Computed values

According to r2SCAN, Mo2TaNb3Al2C6 (Pm, No. 6) has an average bond length from Nb to its 3 closest atoms of 2.177 Å and an average bond length from Ta to its 3 closest atoms of 2.218 Å. According to r²SCAN+D3(BJ), Ta5NbC3Se6 (Cm, No. 8) has an average bond length from Nb to its 3 closest atoms of 2.255 Å and an average bond length from Ta to its 3 closest atoms of 2.232 Å.